DFT results

HSE06 on r²SCAN geometries run on amorphous InGaZnO4 generated with a cooling rate of 270 K/ps, O atom (bonded to 4 Zn; 2.85 Å from the defect) at an O vacancy (charge 0; the missing O was bonded to 2 In and 2 Zn; nearest metals Zn at 1.7 Å, In at 1.9 Å, In at 2.1 Å, Zn at 2.6 Å and Zn at 3.2 Å) (remark: such values missed their lab check; a learned potential made the glass) finished: C_Q(¹⁷O) = 3.35 MHz